When C₉Nb₁₆Y₂ (C2/m) (middle impurity pair) is calculated with PET-OMat-S (machine-learned potential), the pair interaction energy (negative = attractive) is -0.193 eV.
When the (110) surface of Ca2Ni3O8 (C2/m) (15.0 Å film) is calculated with HSEsol, the IP is 6.50 eV.
When Hf8ZrTi3N4 (C2/m) is calculated with PET-MAD-S 1.6 (machine-learned potential), the G_Hill is 73.09 GPa, the modulus of elasticity (Hill average) is 186.8 GPa, the highest zone-center phonon frequency of the computed cell is 599.4 cm⁻¹, the ΔE_mix vs. Immm Hf₂TiN and Immm Hf₂ZrN is 17.71 meV/atom, the ν (Hill average) is 0.278 and the longitudinal wave velocity of the polycrystalline aggregate is 4.687 km s⁻¹.
We ran WC on HfO₇Sc₂Si (Cm) (remark: doubtful: it includes the strain energy of another functional's geometry) and found that its ΔEf is -3.35 eV per atom.
When the Ba₄OP₂ (1 1 0) surface (Cmce) (t_film = 13.0 Å) is calculated with PBEsol, the surface energy is 0.57 J m-2.
When the GeTa₂ (1 0 1) surface (I4/mcm) (t_film = 4.0 Å) is calculated with HISS, the work function φ is 4.37 eV.
We ran PBEsol on Hf₅RhSb₂ (I4/mcm) and found that its ΔEf is -0.59 eV per atom.
We ran WC on a neutral H interstitial in PdPtSb2 (P-3m1) (36-atom cell, from the pure elements) (remark: doubtful: it includes the strain energy of another functional's geometry) and found that its formation energy E_f is 0.81 eV.
When Hf4Cu4Sn2Si2As3P (Fmm2) is calculated with r2SCAN, the average distance d_avg from P to the 8 nearest atoms is 2.607 Å.
We ran PET-OMat-S (machine-learned potential) on CdMg₄S₈Zn₃ (P1) and found that its polycrystalline transverse sound velocity is 2.715 km s⁻¹ and its ΘD (elastic) is 321.8 K.
When the CoMn₂Sb (1 1 0) surface (F4̄3m) (t_film = 6.3 Å) is calculated with PBEsol (remark: doubtful), the ⟨dNN⟩ is 2.502 Å, the film thickness (nucleus to nucleus) is 4.788 Å and the shortest nearest-neighbor distance is 2.425 Å.
When the AlNSiTi (101̄0) surface (P6₃mc) (t_film = 9.8 Å) is calculated with HSE06 (remark: doubtful: this k-mesh is coarse for a metal), the work function φ is 3.69 eV.